DFT results

We ran r²SCAN on trigonal Y$_{2}$Cu$_{2}$GeSn [P3m1, trigonal] and found that its volume is 20.2 Å³/atom.
We ran GGA-PBEsol on Sc2InAlN4 [R-3m] (+1% uniaxial strain along [0001]) and found that its volume is 10.9 Å³/atom.
When rhombohedral LaInSe$_{2}$ [R-3m, rhombohedral] is calculated with PET-OMat-S (machine-learned potential), the volume is 32.2 Å³/atom.
When cubic CdPdNiIn [F-43m, cubic] is calculated with BLYP, the volume is 17.9 Å³/atom.